First-principles data

orthorhombic BeCd2HgS4 [#25] by r2SCAN -> average electron effective mass 0.18 m₀
orthorhombic O5RbSr2Ta [#71] by r2SCAN (remark: doubtful: two programs disagree under PBEsol) -> average electron effective mass 1.47 m₀